[HSE06 hybrid DFT] substitutional Cd on the W site in freestanding 2H-WSe2 monolayer (remark: not checked against measurements): zero-charge defect formation energy, elemental metal reservoirs hcp Cd and bcc W = 4.99 eV
[HSE06 hybrid DFT] Co_W–H_ad complex in free-standing monolayer 2H-WS2 (remark: a hybrid suits the metal reservoir poorly; not checked against measurements): formation energy when neutral (from hcp Co, H2 gas and bcc W) = 3.96 eV
[rev-vdW-DF2] MoS2 (2H, freestanding monolayer, 2% biaxial tension) with Re in place of one Mo atom (remark: depends on the cell's size; a lower bound, as the guest's own compounds aren't counted; not checked against measurements): E^f[D^0] at the Mo-rich limit, with hcp Re as the Re reservoir = 1.76 eV, E^f[D^0] at the S-rich limit, with hcp Re as the Re reservoir = -0.88 eV
[rev-vdW-DF2] Re_Mo–V_Se complex in free-standing monolayer 2H-MoSe2 (remark: a lower bound, as the guest's own compounds aren't counted; not checked against measurements): E^f[D^0] at the Mo-rich limit, with hcp Re as the Re reservoir = 2.89 eV, E^f[D^0] at the Se-rich limit, with hcp Re as the Re reservoir = 1.97 eV